Crystal	Symmetry	Method	Heat of formation [eV/atom]
V2Ga3	P-1, No. 2	PET-MAD-S 1.6 (machine-learned potential)	-0.18